Simulation summary

O vacancy near the interface of orthorhombic Hf0.5Zr0.5O2(100) on amorphous SiO2, 1.8 Å into the amorphous SiO2 from interface 1, total charge 0, reaction: Si-Si + HF → Si-F + H-Si
functional: DFT-r2SCAN
remark: one path at one site in one model; an end point may not be fully relaxed; may include a change elsewhere in the stack; the path dips below its end; the products have a lower arrangement; not checked against measurements
final-state energy, E_FS, with the bare neutral site and HF in the gas phase as the energy zero: -0.57 eV